Simulation summary

DFT-r2SCAN run on ZrTiIr2Sb2 [Pm] finished: number of 5s electrons per antimony atom in filled states = 1.5, centre of gravity of the occupied Sb 5s states with respect to the top of the valence band = -10.09 eV, number of 5p electrons per antimony atom in filled states = 3.6, centre of gravity of the occupied Sb 5p states with respect to the top of the valence band = -3.61 eV
r2SCAN+U+rVV10 run on Rb3V2Cl9 [P63/mmc] finished: number of 4p electrons per rubidium atom in filled states = 6.0, centre of gravity of the occupied Rb 4p states with respect to the top of the valence band = -9.66 eV, number of 3d electrons per vanadium atom in filled states = 3.4, centre of gravity of the occupied V 3d states with respect to the top of the valence band = -2.12 eV, number of 3p electrons per chlorine atom in filled states = 5.5, centre of gravity of the occupied Cl 3p states with respect to the top of the valence band = -2.65 eV
DFT-r2SCAN run on RbBaCoH6 [F-43m] finished: number of 1s electrons per hydrogen atom in filled states = 1.4, centre of gravity of the occupied H 1s states with respect to the top of the valence band = -2.36 eV
DFT-r2SCAN run on YZrNi2P2 [P63/mmc] finished: number of 3p electrons per phosphorus atom in filled states = 3.9, mean energy of the filled phosphorus 3p states measured from the Fermi level = -4.23 eV